Simulation summary

When a neutral magnesium vacancy in MgZnF4 [Cmmm] (biaxial ε∥ = -2% on (001) ≡ {001}_tet, 24 atoms/cell, μi from the pure elements) is calculated with PET-OMat-S (machine-learned potential), the ΔEf is 11.60 eV.

When a neutral phosphorus vacancy in niobium monophosphide [I41md] (supercell of 36 atoms, under niobium-rich conditions) is calculated with PBEsol (remark: doubtful: it includes the strain energy of another functional's geometry), the ΔEf is 2.20 eV.